gas-phase reaction Pb(NEt2)2 → Pb(NHEt)(NEt2) + C2H4
functional: transition-state theory on CCSD(T)//PBE0-D3(BJ)
remark: not checked against measurements
log10 of the high-pressure rate constant in s⁻¹ (200 °C): -13.1
log10 of the high-pressure rate constant in s⁻¹ (300 °C): -8.5
log10 of the high-pressure rate constant in s⁻¹ (400 °C): -5.2

bare Mo(110), inhibitor layer of diethyl disulfide (bound by Et2S2 → 2 C2H5S*), 1.54 nm² cell, 0.7 molecules per nm²
functional: r2SCAN+rVV10
fraction of the surface covered by the molecules' van der Waals spheres: 0.24
diameter of the widest opening: 8.9 Å
mean height of the molecules' top atoms above the surface: 5.1 Å